Simulation summary

formula	symmetry	case	method	¹⁷O principal hyperfine coupling constant (smallest in magnitude) [MHz]	intermediate-magnitude principal value of the ¹⁷O hyperfine tensor [MHz]	¹⁷O A-tensor eigenvalue of largest magnitude [MHz]	core-polarisation term of the isotropic ¹⁷O HFCC [MHz]
quartz (SiO<sub>2</sub>)	No. 154	(Mg<sub>Si</sub> + N<sub>O</sub>) complex, charge -1, spin 1, about C1 symmetry, nucleus: O with 2 Si at 1.60 to 1.61 Å, 2.7 Å from the atom with the most spin	HSE06	-3.72	-4.42	-9.49	1.45